Simulation summary

glassy Si₃N₄, one Kr atom, diffusion bottleneck of a single cell, in an Si7N7 ring, centered 1.59 Å from the closest atom of the guest-free glass, closest contact d(Kr–N) = 2.48 Å
functional: rev-vdW-DF2 on r²SCAN+rVV10 geometries
remark: not checked against measurements; a learned potential made the glass; bonds of the glass change
percolation barrier for permeation through the glass, measured from the free gas: 9.27 eV
ETS − E_min for diffusion (TS: highest point of the easiest path through the glass, min: lowest-energy site): 7.39 eV

amorphous InGaZnO₄ quenched at 3 K/ps, O atom (bonded to 3 In and 1 Ga at 1.92 to 2.42 Å), pristine structure from quench run 7
functional: r²SCAN with semicore states
remark: such values missed their lab check; a learned potential made the glass
¹⁷O quadrupole coupling C_Q (eQV_zz/h): -2.89 MHz

isolated Sc⁰–Ni⁰ atom pair, lowest state found, E(AB) − E(A) − E(B)
functional: scalar-relativistic MP2
remark: not checked against measurements
E_int at R = 0.25 Å: 6664.7 eV
E_int at R = 0.3 Å: 4270.1 eV
E_int at R = 0.35 Å: 2877.4 eV
E_int at R = 0.4 Å: 2033.3 eV
E_int at R = 0.45 Å: 1484.8 eV
E_int at R = 0.5 Å: 1072.9 eV

Al-terminated Al₃Ta(110) with an adlayer of CHC, A = 1.4 nm²
functional: r²SCAN+rVV10//rev-vdW-DF2
remark: not checked against measurements; the surface itself rearranges; a forced packing, past saturation
average formation energy per adsorbed species at 12.9 per square nanometre, relative to CH₄ and H₂ in the gas phase: 4.53 eV

amorphous In-Ga-Zn oxide (In:Ga:Zn = 2:2:1), O atom (neighbours Ga at 1.92 Å (which has 4 O), In at 2.15 Å (6 O), In at 2.36 Å (6 O), In at 2.39 Å (6 O); 2.35 Å from the defect) at interstitial H (charge -1; as H on metal; nearest metals Ga at 1.5 Å, Ga at 2.5 Å, In at 2.6 Å, In at 3.0 Å and In at 3.1 Å)
functional: LAK on r²SCAN geometries
remark: such values missed their lab check; a learned potential made the glass; usually not the lowest form at this charge; includes a lasting rearrangement of the glass
¹⁷O quadrupole coupling C_Q (eQV_zz/h): 3.00 MHz
EFG tensor asymmetry: 0.76

Sn on B's site beside Cl on N's site in free-standing monolayer h-BN
functional: HSE06
remark: depends on the cell's size; a lower bound, as the guest's own compounds aren't counted; not checked against measurements
formation energy when neutral (B-rich, with Sn from α-Sn and Cl from Cl2 gas): 4.39 eV
formation energy when neutral (N-rich, with Sn from α-Sn and Cl from Cl2 gas): 4.39 eV

Si, Fe(Si) center, charge state -1, total spin 5/2, approximate point group Td (-43m)
functional: DD-PBE0 on HSE06 geometries
net spin magnetization summed over all Fe sites: 3.59 electrons
net spin magnetization summed over all Si sites: 1.41 electrons

gas-phase reaction ZnCl(OEt) → ZnHCl + MeCHO
functional: r²SCAN-D4//PBE0-D3(BJ)
remark: not checked against measurements
ΔH‡_298K for a single step: 129.9 kJ/mol

cubic Y2O3 [Ia-3], interstitial Ru
functional: DD-RSH-CAM
remark: a lower state may be missing; less sure for a partly filled d or f shell; the host's gap may be too wide; this method missed its lab check
(0/2-) charge transition level above the VBM: 6.16 eV
(0/2-) charge transition level below the CBM: 0.92 eV

m-HfO₂, Siᵢ center
functional: r²SCAN with HSE06 band edges
remark: a lower state may be missing; the host's gap may be too narrow
(2+/0) charge transition level above the VBM: 4.57 eV
(2+/0) charge transition level below the CBM: 1.12 eV

In,Nb-codoped polar orthorhombic HfO₂ (Pca2₁) with 12.5% In and 12.5% Nb on the cation sites, fully relaxed, one Hf₂₄In₄Nb₄O₆₄ special quasirandom structure (SQS), single-domain, x_1 along the long axis and x_3 along P, with P referenced to fluorite
functional: LDA
remark: not checked against measurements
piezo coefficient d33: -2.7 pm/V
piezo coefficient d31: -3.6 pm/V
piezo coefficient d32: -1.4 pm/V
piezo coefficient d15: -2.9 pm/V
piezo coefficient d24: 8.1 pm/V
film piezoelectric modulus d33,f under substrate clamping, along c: -4.27 pm/V

amorphous In-Ga-Zn oxide (In:Ga:Zn = 1:3:6), Ga atom (bonded to 4 O at 1.83 to 1.87 Å), defect-free, quenched sample 2
functional: HSE06 on r²SCAN geometries
remark: such values missed their lab check; a learned potential made the glass
⁷¹Ga quadrupole coupling constant (C_Q): 15.0 MHz

zero-bias MIM junction of FE Hf₀.₅Zr₀.₅O₂(111) (Pca2_1) with Ru(0001) on both sides, 6 cation planes thick, ordered alloy, hcp Ru strained to fit the film, abrupt single-domain model, polarization counted from cubic fluorite, with Nb in place of all the outermost cations and 1/2 O added for each outermost cation at its top interface
functional: r²SCAN+rVV10
remark: not checked against measurements; such voltages were far off in lab checks, mostly with the wrong sign
top-minus-bottom electron barrier asymmetry at D = 0, expressed as a voltage: -0.38 V

polar orthorhombic ZrO₂ (space group 29) with cation-site Al at 6.25% and compensating O vacancies on 1.56% of the O sublattice, fully relaxed, one Zr₃₀Al₂O₆₃ special quasirandom structure (SQS), single-domain, x_1 along the long axis and x_3 along P, with P referenced to fluorite
functional: r²SCAN+rVV10
remark: not checked against measurements
elastic constant C44: 69 GPa
elastic constant C55: 51 GPa
elastic constant C66: 93 GPa

TiN(111) with a full monolayer of O at the next-layer N lattice sites and 1/3 ML H bonded to O, reaction O-H* + Mo(MeCp)(CO)2(NO) → O-Mo(CO)2(NO)* + MeCpH (Mo(MeCp)(CO)2(NO) = dicarbonyl(methylcyclopentadienyl)(nitrosyl)molybdenum), supercell area of 0.93 nm²
functional: RPBE//r²SCAN+rVV10
remark: not checked against measurements
ΔEr for non-interacting reactants going to non-interacting products: 0.30 eV

the aqueous oxidation of the Si-C bond of SiF3-CH3 (a cluster model of a low-k organosilicate) by H2O2 with F⁻, 3 further explicit waters, etchant at 1 mol/L, its parts already together, multistep oxidation
functional: DLPNO-CCSD(T)/CBS//B3LYP-D4 plus ωB97M-V/SMD solvation
remark: this method missed its lab check
ΔG(separated reactants → reactant complex) at 25 °C: 28.5 kJ/mol
Gibbs free energy of the first transition state (Si-O bond formation and H transfer) relative to the separated reactants at 25 °C: 41.3 kJ/mol
free energy of the adduct intermediate relative to the isolated reactants at 25 °C: 32.7 kJ/mol
Gibbs energy of the second transition state relative to the separated reactants (Si-O forms, C-O forms, Si-C breaks, O-O breaks and H transfer, 25 °C): 131.3 kJ/mol
ΔGPC relative to isolated reactants (T = 25 °C): -360.4 kJ/mol

gaseous WF2Cl2⁻, doublet, anion of: dichlorodifluorotungsten
functional: r²SCAN-D4//ωB97X-D3(BJ)
quartet-state electronic energy with respect to the doublet state: 0.09 eV

polar o-phase (Pca21) Hf₀.₅Zr₀.₅O₂ (001) film with 6 layers of metal ions and vacuum on both sides, polar axis c, Hf and Zr in alternate planes, 1×2 cell, with 2 × (OH⁻ added on the positive face and H⁺ added on the negative face), doped with 1 Ge for Hf per 53 Å² cell, dopants in the outermost cation layer at the polarization's positive face
functional: PBEsol on r²SCAN+rVV10 geometries
remark: not checked against measurements; sensitive to the arrangement of H
doping-induced change in the vacuum level difference (positive polar surface minus negative polar surface): -0.04 eV

LaNiSn intermetallic [Pnma, orthorhombic], r2SCAN-optimized geometry with lattice parameters b < c < a
functional: PBEsol
vF (Fermi-surface average): 3.05 ×10⁵ m/s

the reactant complex of the gas-phase reaction HfCp2Cl2 + SiH(OSiH3)3 → Hf(Si(OSiH3)3)Cp2Cl + HCl, singlet; second reactant: a molecular model of a hydride; surface modeled: silica
functional: ωB97X-D3(BJ)
Hf–Cl distance (bond broken in the reaction): 2.43 Å
Mayer bond order of the reaction's scissile Hf–Cl bond: 0.92
H–Si distance (bond broken in the reaction): 1.47 Å
Mayer bond order of the reaction's scissile H–Si bond: 0.95
r(Hf–Si) for the bond made in the reaction: 4.72 Å
hafnium-silicon bond order from Mayer analysis for the bond that the reaction forms: 0.00

polar o-phase (Pca21) ZrO₂ (110) film with 8 layers of metal ions and vacuum on both sides, polar c axis, coverage of 3 H₂O per 37 Å² on each face
functional: r²SCAN+rVV10
remark: not checked against measurements
ratio of mid-film to bulk polar displacement along the bulk polar direction: 95 %
modulus of the in-plane polar displacement uIP (cations relative to anions, slab centre): 0.274 Å
out-of-plane cation–anion polar displacement magnitude δ⊥ at the film center: 0.000 Å

clean (111) surface of rhodium, O atom (in C8H10O2Ru; bonded to C; one of 2 alike) of the adsorbed product of the step Ru(dmbd)(CO)3 → Ru(dmbd)(CO)2* + CO* (dmbd = 2,3-dimethylbutadiene), adsorption density 1.01 nm⁻²
functional: RPBE ΔSCF on r²SCAN+rVV10 geometries
remark: its lab check passed, but had no case like this; the product may have lower forms
Fermi-referenced O 1s XPS binding energy calibrated to a single measured peak: 530.92 eV

SiI3 adsorbed on Si/Ti-terminated C54-TiSi2(131) (axes a < b < c)
functional: r²SCAN+rVV10//rev-vdW-DF2
remark: the same calculation in rev-vdW-DF2 missed its lab check; some starts fell apart, so it may be short-lived
formation energy referenced to gas-phase HI, SiH₄ and H₂: -4.86 eV

β-Ga₂O₃, Mn(Ga) center, charge +1, spin 3/2, on the Ga site with 6 O at a mean 2.00 Å, about Cs symmetry, nucleus: Ga with 4 O at 1.82 to 1.87 Å, 3.35 Å from the atom with the most spin, mean of 2 alike
functional: PBEsol on HSE06 geometries
remark: the isotropic part lacks core polarization
⁶⁹Ga isotropic hyperfine coupling: 11.4 MHz
Ga-69 dipolar hyperfine constant A_dip (A∥ = A_iso + 2A_dip): 1.08 MHz